Computed values

According to r2SCAN, Sn2Pb3Ge5 (#5) has a computed E_g of 0.0 eV. According to PBEsol, RuCuAl4 (#123) has a length of lattice vector a of 4.267 angstrom, a c-axis lattice parameter of 5.394 angstrom, a calculated density of 4.608 g/cm³, a nearest-neighbor distance averaged over all atoms of 2.518 angstrom and a mean nearest-neighbour (NN) distance of ruthenium for a coordination number of 10 of 2.551 angstrom.